Calculated properties

Crystal & System & Method & Remark & (0/-2) charge transition level above the VBM of 4H-SiC [eV] \\
\hline
a Si vacancy near the interface of SiO2 on the polar faces of 4H-SiC (model 3) & 0.6 Å into the 4H-SiC from interface 1, the Si face, (0001), of 4H-SiC against SiO2, at a site bonded to 3 C + 1 O & HISS & one site in one model; the defect moves or rebonds away from this site; includes a wider rearrangement of the stack; the same calculation in HSE06 missed its lab check & 2.65 \\